{"formula": "gaseous AlHBr2", "case": "name: dibromohydridoaluminium", "xc": "ωB97M-V//ωB97X-D3(BJ)", "Al 3p share of the extra electron's orbital in the relaxed anion [%]": 42, "Al 3s share of the extra electron's orbital in the relaxed anion [%]": 26, "Br 4p share of the extra electron's orbital in the relaxed anion [%]": 17, "H 1s share of the extra electron's orbital in the relaxed anion [%]": 7, "share of the extra electron's orbital in the relaxed anion that lies outside the free atoms' occupied shells [%]": 8, "root-mean-square radius of the extra electron's orbital in the relaxed anion [Å]": 2.1}
{"formula": "gaseous AlH2", "case": "name: aluminium dihydride", "xc": "ωB97M-V//ωB97X-D3(BJ)", "Al 3p share of the extra electron's orbital in the relaxed anion [%]": 56, "Al 3s share of the extra electron's orbital in the relaxed anion [%]": 28, "H 1s share of the extra electron's orbital in the relaxed anion [%]": 12, "root-mean-square radius of the extra electron's orbital in the relaxed anion [Å]": 2.1}
{"formula": "gaseous Al(SH)3", "case": "name: tris(sulfanyl)aluminium", "xc": "ωB97M-V//ωB97X-D3(BJ)", "Al 3p share of the extra electron's orbital in the relaxed anion [%]": 34, "Al 3s share of the extra electron's orbital in the relaxed anion [%]": 28, "S 3p share of the extra electron's orbital in the relaxed anion [%]": 24, "share of the extra electron's orbital in the relaxed anion that lies outside the free atoms' occupied shells [%]": 10, "root-mean-square radius of the extra electron's orbital in the relaxed anion [Å]": 2.2}
{"formula": "gaseous AlMe(iBu)", "case": "name: isobutyl(methyl)aluminium", "xc": "ωB97M-V//ωB97X-D3(BJ)", "Al 3p share of the extra electron's orbital in the relaxed anion [%]": 37, "Al 3s share of the extra electron's orbital in the relaxed anion [%]": 32, "C 2p share of the extra electron's orbital in the relaxed anion [%]": 11, "H 1s share of the extra electron's orbital in the relaxed anion [%]": 6, "C 2s share of the extra electron's orbital in the relaxed anion [%]": 4, "share of the extra electron's orbital in the relaxed anion that lies outside the free atoms' occupied shells [%]": 9}
{"formula": "gaseous AlH2(iPr)", "case": "name: dihydrido(isopropyl)aluminium", "xc": "ωB97M-V//ωB97X-D3(BJ)", "Al 3p share of the extra electron's orbital in the relaxed anion [%]": 74, "Al 3s share of the extra electron's orbital in the relaxed anion [%]": 11, "H 1s share of the extra electron's orbital in the relaxed anion [%]": 6, "share of the extra electron's orbital in the relaxed anion that lies outside the free atoms' occupied shells [%]": 5, "root-mean-square radius of the extra electron's orbital in the relaxed anion [Å]": 2.3}
{"formula": "gaseous AlMe2(nPr)", "case": "name: dimethyl(propyl)aluminium", "xc": "ωB97M-V//ωB97X-D3(BJ)", "remark": "the ion is at best metastable", "Al 3p share of the extra electron's orbital in the relaxed anion [%]": 52, "Al 3s share of the extra electron's orbital in the relaxed anion [%]": 14, "H 1s share of the extra electron's orbital in the relaxed anion [%]": 8, "C 2p share of the extra electron's orbital in the relaxed anion [%]": 4, "C 2s share of the extra electron's orbital in the relaxed anion [%]": 4, "share of the extra electron's orbital in the relaxed anion that lies outside the free atoms' occupied shells [%]": 17}
{"formula": "gaseous AlH2(NMe2)", "case": "name: (dimethylamido)dihydridoaluminium", "xc": "ωB97M-V//ωB97X-D3(BJ)", "remark": "the ion is at best metastable", "Al 3p share of the extra electron's orbital in the relaxed anion [%]": 67, "Al 3s share of the extra electron's orbital in the relaxed anion [%]": 11, "N 2p share of the extra electron's orbital in the relaxed anion [%]": 8, "H 1s share of the extra electron's orbital in the relaxed anion [%]": 6, "share of the extra electron's orbital in the relaxed anion that lies outside the free atoms' occupied shells [%]": 7, "root-mean-square radius of the extra electron's orbital in the relaxed anion [Å]": 2.5}
{"formula": "gaseous AlI", "case": "name: aluminium monoiodide", "xc": "ωB97M-V//ωB97X-D3(BJ)", "Al 3p share of the extra electron's orbital in the relaxed anion [%]": 92, "I 5p share of the extra electron's orbital in the relaxed anion [%]": 6, "root-mean-square radius of the extra electron's orbital in the relaxed anion [Å]": 2.7}
{"formula": "gaseous AlH2(OH)", "case": "name: dihydrido(hydroxo)aluminium", "xc": "ωB97M-V//ωB97X-D3(BJ)", "remark": "the ion is at best metastable", "Al 3p share of the extra electron's orbital in the relaxed anion [%]": 65, "Al 3s share of the extra electron's orbital in the relaxed anion [%]": 14, "H 1s share of the extra electron's orbital in the relaxed anion [%]": 6, "O 2p share of the extra electron's orbital in the relaxed anion [%]": 6, "share of the extra electron's orbital in the relaxed anion that lies outside the free atoms' occupied shells [%]": 9, "root-mean-square radius of the extra electron's orbital in the relaxed anion [Å]": 2.4}
{"formula": "gaseous AlMe2(SH)", "case": "name: dimethyl(sulfanyl)aluminium", "xc": "ωB97M-V//ωB97X-D3(BJ)", "Al 3p share of the extra electron's orbital in the relaxed anion [%]": 45, "Al 3s share of the extra electron's orbital in the relaxed anion [%]": 20, "S 3p share of the extra electron's orbital in the relaxed anion [%]": 7, "H 1s share of the extra electron's orbital in the relaxed anion [%]": 6, "C 2p share of the extra electron's orbital in the relaxed anion [%]": 5, "share of the extra electron's orbital in the relaxed anion that lies outside the free atoms' occupied shells [%]": 15}
{"formula": "gaseous Al(NMe2)3", "case": "name: tris(dimethylamido)aluminium", "xc": "ωB97M-V//ωB97X-D3(BJ)", "remark": "the ion is at best metastable", "Al 3p share of the extra electron's orbital in the relaxed anion [%]": 46, "Al 3s share of the extra electron's orbital in the relaxed anion [%]": 19, "N 2p share of the extra electron's orbital in the relaxed anion [%]": 13, "C 2p share of the extra electron's orbital in the relaxed anion [%]": 4, "share of the extra electron's orbital in the relaxed anion that lies outside the free atoms' occupied shells [%]": 11, "root-mean-square radius of the extra electron's orbital in the relaxed anion [Å]": 2.5}
{"formula": "gaseous AlCl", "case": "name: aluminium monochloride", "xc": "ωB97M-V//ωB97X-D3(BJ)", "remark": "more diffuse functions might bind the anion more", "Al 3p share of the extra electron's orbital in the relaxed anion [%]": 93, "Cl 3p share of the extra electron's orbital in the relaxed anion [%]": 4, "root-mean-square radius of the extra electron's orbital in the relaxed anion [Å]": 2.9}
{"formula": "gaseous Al(OiPr)3", "case": "name: triisopropoxoaluminium", "xc": "ωB97M-V//ωB97X-D3(BJ)", "Al 3p share of the extra electron's orbital in the relaxed anion [%]": 43, "Al 3s share of the extra electron's orbital in the relaxed anion [%]": 29, "O 2p share of the extra electron's orbital in the relaxed anion [%]": 12, "share of the extra electron's orbital in the relaxed anion that lies outside the free atoms' occupied shells [%]": 7, "root-mean-square radius of the extra electron's orbital in the relaxed anion [Å]": 2.1}
{"formula": "gaseous AlMe2(GeH3)", "case": "name: (germyl)dimethylaluminium", "xc": "ωB97M-V//ωB97X-D3(BJ)", "Al 3p share of the extra electron's orbital in the relaxed anion [%]": 55, "Al 3s share of the extra electron's orbital in the relaxed anion [%]": 15, "H 1s share of the extra electron's orbital in the relaxed anion [%]": 10, "share of the extra electron's orbital in the relaxed anion that lies outside the free atoms' occupied shells [%]": 11, "root-mean-square radius of the extra electron's orbital in the relaxed anion [Å]": 2.4}
{"formula": "gaseous AlMe2(NHMe)", "case": "name: dimethyl(methylamido)aluminium", "xc": "ωB97M-V//ωB97X-D3(BJ)", "remark": "the ion is at best metastable", "Al 3p share of the extra electron's orbital in the relaxed anion [%]": 40, "Al 3s share of the extra electron's orbital in the relaxed anion [%]": 14, "H 1s share of the extra electron's orbital in the relaxed anion [%]": 7, "N 2p share of the extra electron's orbital in the relaxed anion [%]": 5, "C 2s share of the extra electron's orbital in the relaxed anion [%]": 4, "share of the extra electron's orbital in the relaxed anion that lies outside the free atoms' occupied shells [%]": 27}
{"formula": "gaseous AlH(PH3)", "case": "name: hydrido(phosphine)aluminium", "xc": "ωB97M-V//ωB97X-D3(BJ)", "Al 3p share of the extra electron's orbital in the relaxed anion [%]": 75, "H 1s share of the extra electron's orbital in the relaxed anion [%]": 12, "P 3p share of the extra electron's orbital in the relaxed anion [%]": 9, "share of the extra electron's orbital in the relaxed anion that lies outside the free atoms' occupied shells [%]": 5, "root-mean-square radius of the extra electron's orbital in the relaxed anion [Å]": 2.6}